{"formula": "Hf3Ta2NbC6", "sg": "P-1", "case": "P on the C site (PC) (next to 3 Hf, 2 Nb and 1 Ta), on 1 of 12 sublattice sites", "xc": "PET-OMat-S (machine-learned potential)", "substitution energy [eV]": 1.3}
{"formula": "rocksalt SnTe", "sg": "Fm-3m", "case": "Hf on the Sn site (HfSn), on 1 of 16 sublattice sites", "xc": "DFT (PBEsol)", "substitution energy [eV]": 0.4}
{"formula": "Mg8LaSb6", "sg": "R-3", "case": "As substituting for Sb, 1 in 12", "xc": "hybrid DFT (HSE06)", "remark": "doubtful: it includes the strain energy of another functional's geometry", "substitution energy [eV]": -0.4}
{"formula": "TaNi7", "sg": "P-6m2", "case": "Cu on the Ni site (CuNi) (site 1 of 3), on 1 of 21 sublattice sites", "xc": "optB88-vdW", "remark": "doubtful: it includes the strain energy of another functional's geometry", "substitution energy [eV]": 0.0}
{"formula": "In3GaSe4", "sg": "Pmm2", "case": "Hg on the Ga site (HgGa), on 1 of 4 sublattice sites", "xc": "HSE06+D3(BJ)", "remark": "doubtful: it includes the strain energy of another functional's geometry", "substitution energy [eV]": 1.5}
{"formula": "Y2V2O7", "sg": "Fd-3m", "case": "Fe substituting for V, 1 in 8", "xc": "DFT (PBEsol)", "substitution energy [eV]": 3.1}
{"formula": "Pd2In", "sg": "Pnma", "case": "Au on the Pd site (AuPd) (site 1 of 2), on 1 of 16 sublattice sites", "xc": "DFT (r2SCAN)", "substitution energy [eV]": 0.4}
{"formula": "Be2CuGaS4", "sg": "I-42m", "case": "Si substituting for Ga, 1 in 4", "xc": "hybrid DFT (HSE06)", "remark": "doubtful: it includes the strain energy of another functional's geometry", "substitution energy [eV]": 2.8}
{"formula": "NbIr4Al5", "sg": "P4/mmm", "case": "Sn on the Al site (SnAl) (site 3 of 3), on 1 of 20 sublattice sites", "xc": "DFT-LDA", "remark": "doubtful: it includes the strain energy of another functional's geometry", "substitution energy [eV]": 2.9}
{"formula": "Sn5Ge7Si4", "sg": "P3m1", "case": "Sb substituting for Sn (next to 3 Si and 1 Sn), 1 in 15", "xc": "MS-B86bl", "remark": "doubtful: it includes the strain energy of another functional's geometry", "substitution energy [eV]": 0.7}
{"formula": "GeHfO3", "sg": "R3m", "case": "Ta substituting for Hf, 1 in 9", "xc": "rev-vdW-DF2", "remark": "doubtful: it includes the strain energy of another functional's geometry", "substitution energy [eV]": 3.6}
{"formula": "Nb5WC2N4", "sg": "Imm2", "case": "Ta substituting for Nb (site 1 of 3), 1 in 10", "xc": "r2SCAN+rVV10", "substitution energy [eV]": 0.0}